DFT results

BaPdGeSi2 [I4mm]; r²SCAN; resistivity from phonons at 300 K (in the basal plane) 21.99 μΩ cm; resistivity from phonons at 300 K (along c) 51.72 μΩ cm; electron-phonon coupling constant λ 0.597; electrons' mean free path at 300 K 6.435 nm
LuRuIn5 [P4/mmm], on the lattice of LaRuIn5; GGA-PBEsol; resistivity from phonons at 300 K (in the basal plane) 23.33 μΩ cm; resistivity from phonons at 300 K (along c) 26.70 μΩ cm; electron-phonon coupling constant λ 0.371; electrons' mean free path at 300 K 7.388 nm
Ba2NbS2Se2 [I4/mmm]; r²SCAN; resistivity from phonons at 300 K (in the basal plane) 89.35 μΩ cm; resistivity from phonons at 300 K (along c) 194.5 μΩ cm; electron-phonon coupling constant λ 0.446; electrons' mean free path at 300 K 3.272 nm
Mg3AgGa2Al3 [P-62m]; r²SCAN; resistivity from phonons at 300 K (in the basal plane) 11.38 μΩ cm; resistivity from phonons at 300 K (along c) 8.950 μΩ cm; electron-phonon coupling constant λ 0.392; electrons' mean free path at 300 K 12.41 nm
Nb3W2Al [P4/mmm], on the lattice of V3W2Al; GGA-PBEsol; resistivity from phonons at 300 K (in the basal plane) 17.12 μΩ cm; resistivity from phonons at 300 K (along c) 18.17 μΩ cm; electron-phonon coupling constant λ 0.407; electrons' mean free path at 300 K 7.131 nm
Ti3MoC2As2 [P3m1]; GGA-PBEsol (remark: doubtful); resistivity from phonons at 300 K (in the basal plane) 37.13 μΩ cm; resistivity from phonons at 300 K (along c) 33.55 μΩ cm; electron-phonon coupling constant λ 0.134; electrons' mean free path at 300 K 12.45 nm
VMoAs2 [P-3m1], on the lattice of VMoP2; GGA-PBEsol; resistivity from phonons at 300 K (in the basal plane) 21.84 μΩ cm; resistivity from phonons at 300 K (along c) 14.45 μΩ cm; electron-phonon coupling constant λ 0.247; electrons' mean free path at 300 K 7.403 nm
Sr2PdAl [R3m]; r²SCAN; resistivity from phonons at 300 K (in the basal plane) 24.11 μΩ cm; resistivity from phonons at 300 K (along c) 39.60 μΩ cm; electron-phonon coupling constant λ 0.366; electrons' mean free path at 300 K 6.557 nm
CuRh3 [P4/mmm]; r²SCAN; resistivity from phonons at 300 K (in the basal plane) 6.057 μΩ cm; resistivity from phonons at 300 K (along c) 7.573 μΩ cm; electron-phonon coupling constant λ 0.226; electrons' mean free path at 300 K 10.52 nm
Nb2RhNiCu2Al2 [P-4m2]; r²SCAN; resistivity from phonons at 300 K (in the basal plane) 68.43 μΩ cm; resistivity from phonons at 300 K (along c) 66.25 μΩ cm; electron-phonon coupling constant λ 0.541; electrons' mean free path at 300 K 3.264 nm
YRhPO [P4/nmm]; r²SCAN; resistivity from phonons at 300 K (in the basal plane) 42.85 μΩ cm; resistivity from phonons at 300 K (along c) 2914 μΩ cm; electron-phonon coupling constant λ 0.718; electrons' mean free path at 300 K 3.995 nm
Nb4SnC2P [P-6m2], on the lattice of Nb4GaC2P; r²SCAN; resistivity from phonons at 300 K (in the basal plane) 18.53 μΩ cm; resistivity from phonons at 300 K (along c) 52.44 μΩ cm; electron-phonon coupling constant λ 0.509; electrons' mean free path at 300 K 5.709 nm
Ti2Ag [I4/mmm]; r²SCAN; resistivity from phonons at 300 K (in the basal plane) 24.84 μΩ cm; resistivity from phonons at 300 K (along c) 17.22 μΩ cm; electron-phonon coupling constant λ 0.289; electrons' mean free path at 300 K 7.767 nm
ScPd5As [P4/mmm]; r²SCAN; resistivity from phonons at 300 K (in the basal plane) 21.43 μΩ cm; resistivity from phonons at 300 K (along c) 12.14 μΩ cm; electron-phonon coupling constant λ 0.168; electrons' mean free path at 300 K 23.89 nm
Ta2AuZn [P4/mmm]; r²SCAN (remark: doubtful); resistivity from phonons at 300 K (in the basal plane) 14.57 μΩ cm; electrons' mean free path at 300 K 7.623 nm
MgAuCu2 [I-4m2]; r²SCAN; resistivity from phonons at 300 K (in the basal plane) 4.215 μΩ cm; resistivity from phonons at 300 K (along c) 3.860 μΩ cm; electron-phonon coupling constant λ 0.234; electrons' mean free path at 300 K 20.87 nm
Ti4CP2N [P-3m1]; r²SCAN; resistivity from phonons at 300 K (in the basal plane) 25.15 μΩ cm; resistivity from phonons at 300 K (along c) 36.98 μΩ cm; electron-phonon coupling constant λ 0.348; electrons' mean free path at 300 K 5.718 nm
TaPd6Sb [P4/mmm]; r²SCAN; resistivity from phonons at 300 K (in the basal plane) 32.70 μΩ cm; resistivity from phonons at 300 K (along c) 41.53 μΩ cm; electron-phonon coupling constant λ 0.295; electrons' mean free path at 300 K 5.910 nm
MoMgZn2 [P4/mmm], on the lattice of MoAgZn2; GGA-PBEsol; resistivity from phonons at 300 K (in the basal plane) 17.11 μΩ cm; resistivity from phonons at 300 K (along c) 26.34 μΩ cm; electron-phonon coupling constant λ 0.614; electrons' mean free path at 300 K 5.603 nm
ZrNb2N3 [R32]; GGA-PBEsol; resistivity from phonons at 300 K (in the basal plane) 51.42 μΩ cm; resistivity from phonons at 300 K (along c) 17.82 μΩ cm; electron-phonon coupling constant λ 0.363; electrons' mean free path at 300 K 5.812 nm
NiCo2Si2 [P3m1], on the lattice of NiCo2Ge2; r²SCAN; resistivity from phonons at 300 K (in the basal plane) 19.43 μΩ cm; resistivity from phonons at 300 K (along c) 35.30 μΩ cm; electron-phonon coupling constant λ 0.304; electrons' mean free path at 300 K 5.422 nm
Ta2ZrMoP4 [P3m1]; r²SCAN (remark: doubtful); resistivity from phonons at 300 K (in the basal plane) 42.51 μΩ cm; resistivity from phonons at 300 K (along c) 136.3 μΩ cm; electron-phonon coupling constant λ 0.203; electrons' mean free path at 300 K 8.073 nm
TiVC [I41md]; r²SCAN; resistivity from phonons at 300 K (in the basal plane) 45.33 μΩ cm; resistivity from phonons at 300 K (along c) 170.3 μΩ cm; electron-phonon coupling constant λ 0.282; electrons' mean free path at 300 K 3.687 nm
MgCo2B2 [I4/mmm]; r²SCAN; resistivity from phonons at 300 K (in the basal plane) 8.847 μΩ cm; resistivity from phonons at 300 K (along c) 22.54 μΩ cm; electron-phonon coupling constant λ 0.153; electrons' mean free path at 300 K 21.51 nm
W2RhC [P63/mmc]; r²SCAN; resistivity from phonons at 300 K (in the basal plane) 25.70 μΩ cm; resistivity from phonons at 300 K (along c) 26.65 μΩ cm; electron-phonon coupling constant λ 0.729; electrons' mean free path at 300 K 3.429 nm
TaNi2Cu [I4/mmm]; r²SCAN; resistivity from phonons at 300 K (in the basal plane) 33.91 μΩ cm; resistivity from phonons at 300 K (along c) 54.64 μΩ cm; electron-phonon coupling constant λ 0.328; electrons' mean free path at 300 K 11.87 nm
BaSrZnGe [R3m]; GGA-PBEsol (remark: doubtful); resistivity from phonons at 300 K (in the basal plane) 89.43 μΩ cm; resistivity from phonons at 300 K (along c) 88.96 μΩ cm; electron-phonon coupling constant λ 0.179; electrons' mean free path at 300 K 7.572 nm
CuTiP2 [P4/nmm]; r²SCAN; resistivity from phonons at 300 K (in the basal plane) 19.45 μΩ cm; resistivity from phonons at 300 K (along c) 54.98 μΩ cm; electron-phonon coupling constant λ 0.366; electrons' mean free path at 300 K 6.517 nm
ZrAuAl [P63mc]; r²SCAN (remark: doubtful); resistivity from phonons at 300 K (in the basal plane) 40.41 μΩ cm; resistivity from phonons at 300 K (along c) 92.11 μΩ cm; electron-phonon coupling constant λ 0.230; electrons' mean free path at 300 K 17.81 nm
RhCo2Al4 [R-3m]; r²SCAN; resistivity from phonons at 300 K (in the basal plane) 13.64 μΩ cm; resistivity from phonons at 300 K (along c) 28.84 μΩ cm; electron-phonon coupling constant λ 0.344; electrons' mean free path at 300 K 7.729 nm
CaAgGeSi2 [I4mm]; GGA-PBEsol (remark: doubtful); resistivity from phonons at 300 K (in the basal plane) 25.78 μΩ cm; resistivity from phonons at 300 K (along c) 119.5 μΩ cm; electron-phonon coupling constant λ 0.901; electrons' mean free path at 300 K 5.597 nm
IrRuO4 [P-421m], 2 + 2 superlattice; r²SCAN; resistivity from phonons at 300 K (in the basal plane) 12.21 μΩ cm; resistivity from phonons at 300 K (along c) 25.52 μΩ cm; electron-phonon coupling constant λ 0.220; electrons' mean free path at 300 K 11.13 nm